First-principles data

crystal, space group, case, functional, remark, result
La2NiGa6(111) surface, Fm-3m, 20.4 Å thin film, r2SCAN meta-GGA, -, density of states within about 0.2 eV of the Fermi energy 0.384 states/eV per atom
Ta5Mo4Co, P4/mmm, "(110) surface, 9.0 Å film", GGA-PBEsol, -, density of states within about 0.2 eV of the Fermi energy 0.841 states/eV per atom
Mg4IrRhGe2(11-20) surface, P-6m2, 6.4 Å thin film, HSE06 hybrid DFT, doubtful, density of states within about 0.2 eV of the Fermi energy 0.384 states/eV per atom
Zr2ZnIn, -, "(100) slab, thickness ≈ 11 Å, indexed as {110} in the underlying tetragonal cell, Sn substituted for the outermost In", r2SCAN meta-GGA, -, density of states within about 0.2 eV of the Fermi energy 0.770 states/eV per atom
TlSe-type InGaSe2, -, -, r²SCAN+SOC, -, density of states within about 0.2 eV of the Fermi energy 0.087 states/eV per atom
Sc2InN, -, "(10-10) slab, ≈14-Å-thick layer with the outermost In substituted by Ga, indices in the ordered crystal's lattice basis", GGA-PBEsol, -, density of states within about 0.2 eV of the Fermi energy 0.686 states/eV per atom
Pt2Ag, P-3m1, "(10-11) surface, 13.6 Å film", optB86b-vdW, -, density of states within about 0.2 eV of the Fermi energy 1.061 states/eV per atom
TiWSi4(100) surface, C2/m, 13.6 Å thin film, WC, -, density of states within about 0.2 eV of the Fermi energy 0.530 states/eV per atom
Mg3Zn9Al2(001) surface, Immm, 11.7 Å thin film, HSE06 hybrid DFT, -, density of states within about 0.2 eV of the Fermi energy 0.287 states/eV per atom
Ti2ZnSn, I4/mmm, "(100) surface, 8.0 Å film", MS1, -, density of states within about 0.2 eV of the Fermi energy 0.968 states/eV per atom
Nb(001) surface, Cccm, 7.2 Å thin film, HSE06 hybrid DFT, -, density of states within about 0.2 eV of the Fermi energy 1.173 states/eV per atom
Mn2Co4Ga2C, -, "(101) slab, with a thickness of about 8 Å, orientation given in the ordered crystal's own axes", GGA-PBEsol, -, density of states within about 0.2 eV of the Fermi energy 0.905 states/eV per atom; spin polarization near the Fermi level -13.94 %; maximum atom-resolved spin moment 2.756 μB
NpOs2Si2(100) surface, I4/mmm, 6.2 Å thin film, DFT-LDA, -, density of states within about 0.2 eV of the Fermi energy 2.437 states/eV per atom; spin polarization near the Fermi level 71.69 %; maximum atom-resolved spin moment 3.662 μB
ScZrN2(110) surface, P4/mmm, 11.3 Å thin film, DFT-LDA, -, density of states within about 0.2 eV of the Fermi energy 0.291 states/eV per atom
Sr3NiAg, C2/m, "(110) surface, 12.0 Å film", SCAN+rVV10, -, density of states within about 0.2 eV of the Fermi energy 0.793 states/eV per atom
Sc2Ni6Si, P-3m1, -, GGA-PBEsol, -, density of states within about 0.2 eV of the Fermi energy 0.551 states/eV per atom; Hill shear modulus 42.23 GPa; VRH Young's modulus 117.1 GPa; C11 279.1 GPa; C12 110.4 GPa; C13 126.8 GPa
La3Cu(100) surface, Pnma, 7.0 Å thin film, HISS, -, density of states within about 0.2 eV of the Fermi energy 1.067 states/eV per atom
Sr3Rh4Zn2, C2/m, -, GGA-PBEsol, -, density of states within about 0.2 eV of the Fermi energy 0.871 states/eV per atom; Hill shear modulus 32.90 GPa; VRH Young's modulus 86.54 GPa; Poisson's ratio from the Hill-averaged bulk and shear moduli 0.315; v_L (polycrystal) 4.218 km/s; polycrystalline transverse sound velocity 2.190 km/s
Ta2NbO6(001) surface, P42/mnm, 13.0 Å thin film, r²SCAN+D3(BJ), -, density of states within about 0.2 eV of the Fermi energy 0.485 states/eV per atom
ZnInF6, R-3, "(11-20) surface, 13.2 Å film", GGA-PBEsol, -, density of states within about 0.2 eV of the Fermi energy 1.032 states/eV per atom
CaSc4Zn5, P4/mmm, -, HSE06 hybrid DFT, -, density of states within about 0.2 eV of the Fermi energy 0.529 states/eV per atom
CaCu4P2, P42/mnm, "(001) surface, 5.6 Å film", BLYP, -, density of states within about 0.2 eV of the Fermi energy 0.292 states/eV per atom
WRhPt(010) surface, Imm2, 9.7 Å thin film, HSE06 hybrid DFT, -, density of states within about 0.2 eV of the Fermi energy 0.664 states/eV per atom
HfNbWC3(11-20) surface, P3m1, 4.7 Å thin film, GGA-PBEsol, -, density of states within about 0.2 eV of the Fermi energy 0.632 states/eV per atom
Fe2Pd3Ni(100) surface, C2/m, 7.9 Å thin film, r2SCAN meta-GGA, -, density of states within about 0.2 eV of the Fermi energy 0.614 states/eV per atom; spin polarization near the Fermi level -53.48 %; maximum atom-resolved spin moment 3.514 μB
Fe2Co2Al, R-3m, "(10-11) surface, 9.9 Å film", TM, -, density of states within about 0.2 eV of the Fermi energy 0.609 states/eV per atom; spin polarization near the Fermi level -30.13 %; maximum atom-resolved spin moment 2.844 μB
Sr6ZnBi2(10-10) surface, P-62m, 22.9 Å thin film, HSE12, doubtful, density of states within about 0.2 eV of the Fermi energy 0.358 states/eV per atom
LaPtAlSi2(100) surface, I4mm, 10.9 Å thin film, HSE06 hybrid DFT, -, density of states within about 0.2 eV of the Fermi energy 0.254 states/eV per atom
Fe2AgS3(010) surface, P21/c, 9.2 Å thin film, r2SCAN meta-GGA, -, density of states within about 0.2 eV of the Fermi energy 0.579 states/eV per atom; spin polarization near the Fermi level 6.66 %; maximum atom-resolved spin moment 2.991 μB
Zr2NiP2(11-20) surface, P63/mmc, 7.5 Å thin film, r²SCAN+rVV10, -, density of states within about 0.2 eV of the Fermi energy 0.611 states/eV per atom
VFeSb, P63/mmc, "(11-20) surface, 8.7 Å film", GGA-PBEsol, doubtful, density of states within about 0.2 eV of the Fermi energy 1.035 states/eV per atom; spin polarization near the Fermi level 14.51 %; maximum atom-resolved spin moment 2.049 μB
LaZnSi, P-6m2, -, GGA-PBEsol, -, density of states within about 0.2 eV of the Fermi energy 0.892 states/eV per atom; average Fermi velocity 2.850 10⁵ m/s